DFT results

Compound, Symmetry, Theory, Result, measured
HgZn15, P-6m2, r2SCAN+rVV10, density 8.26 g/cm³; energy above competing phases 33 meV/atom; cohesive energy 1.59 eV/atom; states at Fermi level 0.20 per eV per atom, -
zircon-type gadolinium orthovanadate, -, DFT-r2SCAN, density 5.48 g/cm³; energy above competing phases -212 meV/atom; cohesive energy 6.59 eV/atom, density 5.47 g/cm³ (single crystal)
Ge10Y11, "I4/mmm, #139", DFT-r2SCAN, density 5.76 g/cm³; energy above competing phases 24 meV/atom; cohesive energy 4.97 eV/atom; states at Fermi level 0.38 per eV per atom, -
AsBa3CdKS3, "R3m, #160", DFT-r2SCAN, density 4.09 g/cm³; energy above competing phases 64 meV/atom; cohesive energy 3.94 eV/atom, -
BiC3Zr4, "P6_3/mmc, #194", DFT-r2SCAN, density 7.99 g/cm³; energy above competing phases 5 meV/atom; cohesive energy 6.87 eV/atom; states at Fermi level 0.28 per eV per atom, -
HfCo3B2, P6/mmm, DFT-r2SCAN, density 10.40 g/cm³; cohesive energy 5.98 eV/atom; states at Fermi level 0.327 per eV per atom, -
spinel mercury thioindate, -, DFT-r2SCAN, density 5.66 g/cm³; energy above competing phases -27 meV/atom; cohesive energy 3.08 eV/atom, "density 5.79 g/cm³ (spinel, directly measured density)"
O12Tl6W, "R-3, #148", DFT-r2SCAN, density 10.25 g/cm³; energy above competing phases -5 meV/atom; cohesive energy 3.96 eV/atom, -
Ca3Fe2Hf2O12Si, "I4_1/acd, #142", r2SCAN+U, density 5.38 g/cm³; energy above competing phases -9 meV/atom, -
Y2MgSiO6, P21/c, DFT-r2SCAN, density 5.24 g/cm³; energy above competing phases 66 meV/atom; cohesive energy 6.61 eV/atom, -
Al2CuLiSe4, "P222_1, #17", r2SCAN+rVV10, density 4.16 g/cm³; energy above competing phases 5 meV/atom; cohesive energy 3.99 eV/atom, -
NaY2Al3Hf2O12, I41/acd, DFT-r2SCAN, density 5.76 g/cm³; energy above competing phases 13 meV/atom; cohesive energy 6.86 eV/atom, -
S6SbSc3, "P-3, #147", r2SCAN+rVV10, density 3.30 g/cm³; energy above competing phases 75 meV/atom; cohesive energy 5.04 eV/atom, -
B6Ge, "R-3m, #166", DFT-r2SCAN, density 3.44 g/cm³; cohesive energy 5.77 eV/atom; states at Fermi level 0.051 per eV per atom, -
Ti3Co20B6, Fm-3m, DFT-r2SCAN, density 8.04 g/cm³; energy above competing phases 78 meV/atom; cohesive energy 5.27 eV/atom; states at Fermi level 0.57 per eV per atom, -
rhombohedral dibismuth tritelluride, "R-3m, #166", optB86b-vdW, density 7.66 g/cm³; energy above competing phases -55 meV/atom, density 7.642 g/cm³ (tellurobismuthite)